Simulation summary

When self-trapped holes (a peroxide at charge +2) in amorphous In-Ga-Zn oxide (In:Ga:Zn = 1:4:1) is calculated with HSE06 (relaxed in HSE06) (remark: a learned potential made the glass; not checked against measurements, and a related check on crystals missed), the standard deviation of the (+2/0) charge transition level across sites at the top of the valence band is 0.23 eV and the std. dev. over VBM sites of the (+2/0) CTL above the VBM is 0.23 eV.
When self-trapped holes (a peroxide at charge +2) in amorphous Ga-Zn oxide (Ga:Zn = 1:2) is calculated with HSE06 (relaxed in HSE06) (remark: a learned potential made the glass; not checked against measurements, and a related check on crystals missed), the standard deviation of the (+2/0) charge transition level across sites at the top of the valence band is 0.27 eV, the standard deviation of the (+2/+1) charge transition level across sites at the top of the valence band is 0.49 eV, the standard deviation of the (+1/0) charge transition level across sites at the top of the valence band is 0.14 eV, the std. dev. over VBM sites of the (+2/0) CTL above the VBM is 0.29 eV, the std. dev. over VBM sites of the (+2/+1) CTL above the VBM is 0.57 eV and the std. dev. over VBM sites of the (+1/0) CTL above the VBM is 0.13 eV.